Simulation summary

[DFT (PBEsol)] shandite-type Pd₃Pb₂S₂, neutral antisite Pd on the Pb sublattice (PdPb) (6-fold site), 28-atom cell, from the pure elements: defect formation energy = 1.72 eV
[PBEsol+D3(BJ)] In₃Al₂P₃As₂ [Cm], neutral missing In atom (VIn) (site 1 of 3), 30-atom cell, from the pure elements (remark: doubtful: it includes the strain energy of another functional's geometry): defect formation energy = 3.90 eV
[SevenNet-l3i5 (machine-learned potential)] Ga3Sb2As [Imm2], neutral H interstitial, 30-atom cell, from the pure elements: defect formation energy = 0.70 eV
[DFT-LDA] YSc2InN4 [R3m], neutral In-on-Y antisite, 32-atom cell, from the pure elements (remark: doubtful: it includes the strain energy of another functional's geometry): defect formation energy = 4.12 eV
[LAK] Pb₃ZrTi₂O₉ [Pm], neutral missing Pb atom (VPb) (8-fold site), 30-atom cell, from the pure elements (remark: doubtful: it includes the strain energy of another functional's geometry): defect formation energy = 4.41 eV
[SevenNet-l3i5 (machine-learned potential)] Mg₂ZnO₃ [Immm], neutral missing Mg atom (VMg), 30-atom cell, from the pure elements: defect formation energy = 6.84 eV
[DFT (PBE)] ordered Mg₀.₅Zn₀.₅O [R3̄m], neutral Li interstitial (Liᵢ), under -1.6% of biaxial strain in the (0001) plane ({111} on the underlying cubic axes), 28-atom cell, from the pure elements: defect formation energy = 2.87 eV
[DFT (PBEsol)] Ta₅NbN₃ [Cm], neutral native Ta interstitial (Taᵢ), 27-atom cell, from the pure elements (remark: doubtful: it includes the strain energy of another functional's geometry): defect formation energy = 8.92 eV
[DFT (PBE)] MgCdSn₂O₆ [R3], neutral missing Mg atom (VMg), 40-atom cell, from the pure elements: defect formation energy = 8.94 eV
[DFT (PBEsol)] WO₃ [Cmmm], neutral missing O atom (VO) (site 2 of 2), under +0.75% of biaxial strain in the (110) plane, 32-atom cell, W-rich (remark: doubtful): defect formation energy = -0.15 eV
[DFT (PBE)] Ba₂LaCu₃O₇ [Pmmm], neutral missing O atom (VO) (site 4 of 4), 26-atom cell, from the pure elements: defect formation energy = 1.99 eV
[r2SCAN meta-GGA] Cd₂TiSnO₆ [R3], neutral missing Ti atom (VTi), 40-atom cell, from the pure elements: defect formation energy = 16.01 eV
[PET-OMAD-S (machine-learned potential)] D0c Pt₃Al, neutral antisite Pt on the Al sublattice (PtAl), 32-atom cell, Pt-rich (remark: doubtful): defect formation energy = 0.36 eV
[DFT (PBEsol)] In₄Ga₃AlN₈ [Cm], neutral missing Ga atom (VGa) (site 3 of 3), 32-atom cell, from the pure elements: defect formation energy = 7.54 eV
[AM05] Pb5Se4Te [C2/m], neutral Se vacancy (site 1 of 2), 30-atom cell, from the pure elements: defect formation energy = 2.19 eV
[r2SCAN meta-GGA] 2H-WS2 [P63/mmc], neutral W vacancy, 24-atom cell, S-rich (remark: doubtful: it includes the strain energy of another functional's geometry): defect formation energy = 3.83 eV
[DFT (PBE)] LiAg [P3m1], neutral Ag vacancy (site 1 of 2), 36-atom cell, Ag-rich: defect formation energy = 0.93 eV
[DFT-LDA] Y2TaNbO8 [P2], neutral Ta interstitial, 24-atom cell, from the pure elements (remark: doubtful: it includes the strain energy of another functional's geometry): defect formation energy = 2.63 eV
[PBE+D3(BJ)] HfZrS3Se [P3m1], neutral S vacancy (site 3 of 6), 36-atom cell, from the pure elements: defect formation energy = 3.62 eV
[MACE-MPA-0+D3(BJ) (machine-learned potential)] WMo3Se6Te2 [P3m1], neutral Te vacancy (site 2 of 2), 36-atom cell, from the pure elements: defect formation energy = 1.97 eV
[MACE-MPA-0 (machine-learned potential)] Pb₂ZrTiO₆ [Pmm2], neutral missing O atom (VO) (next to 2 Zr), 30-atom cell, from the pure elements (remark: doubtful: it relaxed to a cell whose proportions differ from the given one's by over 8%): defect formation energy = 5.34 eV
[SevenNet-l3i5 (machine-learned potential)] ordered Ge₀.₂₅Si₀.₇₅ [C2], neutral antisite Si on the Ge sublattice (SiGe), 24-atom cell, Si-rich: defect formation energy = 0.40 eV
[r²SCAN+D3(BJ)] ordered InAs₀.₄Sb₀.₆ [Cm], neutral missing As atom (VAs) (site 1 of 2), 30-atom cell, from the pure elements (remark: doubtful: it includes the strain energy of another functional's geometry): defect formation energy = 2.65 eV
[PET-MAD-S 1.6 (machine-learned potential)] Hf3Si3P8 [Imm2], neutral P vacancy (site 3 of 4), 28-atom cell, from the pure elements: defect formation energy = 0.47 eV